Q: What does r²SCAN give for NbMoCu3Al3 (Pmm2) (-2.4% uniaxial strain along [001])?
A: The volume is 14 Å³ per atom.

Task: estimate the MACE-MPA-0 (machine-learned potential) result for Nb3Co4Ge2Si2 (Immm).
Answer: formation energy -0.5 eV per atom

Task: estimate the LDA result for the W-Ag-Ni compound W3Ag2Ni (P4/mmm) (constrained to the W3Ir2Ni lattice).
Answer: density of states within about 0.2 eV of the Fermi level 0.909 states/eV per atom

Q: What does HSE06+D3(BJ) give for Ti2PtSe6 (titanium platinum selenide) (C2/m) (at a pressure of 1.5 GPa)?
A: The volume is 20 Å³ per atom.